| Compound | Case | Method | Remark | Result |
|---|---|---|---|---|
| bare germanium (001) wafer surface, 2×1 reconstructed | neutral Bi atom on Ge's site, lateral cell area of 1.28 nm² | rev-vdW-DF2//r²SCAN+rVV10 | r2SCAN+rVV10 missed its lab check | segregation energy from layer 9 to layer 2, negative if favorable -0.64 eV; segregation energy from the ninth to the third atomic layer (between the dimer rows), negative if favourable -0.40 eV; layer-9-to-layer-3 segregation energy, beneath-dimer-row position, negative values favour segregation -0.40 eV; segregation energy to the 4th atomic layer from the 9th, between the dimer rows (negative = energetically favored) -0.34 eV; E_seg(9→4), site below a dimer row, negative = favourable -0.29 eV; segregation energy from the ninth to the sixth atomic layer, negative if favourable -0.15 eV |
| bare silicon (001) wafer surface, 2×1 reconstructed | neutral Te atom on Si's site, lateral cell area of 2.36 nm² | RPBE//r²SCAN+rVV10 | r2SCAN+rVV10 missed its lab check; a structure isn't fully relaxed; may include the trapping of the dopant's carrier | segregation energy from layer 9 to layer 2, negative if favorable -1.23 eV; segregation energy from the ninth to the sixth atomic layer, negative if favourable -0.26 eV |
| 2×1-reconstructed clean Ge(001) surface at −3.0% biaxial in-plane strain | neutral Sb atom on Ge's site, lateral cell area of 1.20 nm² | RPBE//r²SCAN+rVV10 | r2SCAN+rVV10 missed its lab check; the reference has a trapped carrier, so it depends on that one's depth | segregation energy from layer 9 to layer 2, negative if favorable -1.12 eV; segregation energy from the ninth to the third atomic layer (between the dimer rows), negative if favourable -0.41 eV; layer-9-to-layer-3 segregation energy, beneath-dimer-row position, negative values favour segregation -0.47 eV; segregation energy to the 4th atomic layer from the 9th, between the dimer rows (negative = energetically favored) -0.36 eV; E_seg(9→4), site below a dimer row, negative = favourable -0.30 eV; segregation energy from the ninth to the sixth atomic layer, negative if favourable -0.19 eV |